Simulation summary

crystal	symmetry	system	theory	result
rhombohedral Rh₄Sn₃As	R3	spin-orbit: if heavy	the Boltzmann equation for a metal (r2SCAN, scaled by Ziman's formula, with PBEsol's spin-orbit correction)	phonon contribution to the resistivity at 77 K from Ziman's formula with the r2SCAN functional and any spin-orbit coupling (SOC) correction 13.90 μΩ cm
rhombohedral BiAl(BO₃)₂	R3̄	carriers: electrons	DFT-HSE06	min[E_CB2(k) − E_CB1(k)] near the conduction band edge (HSE06, no SOC, up to 5 eV) 0.16 eV
rhombohedral Fe₄CoAl₂(0001) surface	R3̄m	-	DFT-r2SCAN	work function 4.34 eV
tetragonal ordered Hg₀.₅Zn₀.₅S	P4̄m2	-	r2SCAN+rVV10	shear modulus 21 GPa; elastic modulus 57 GPa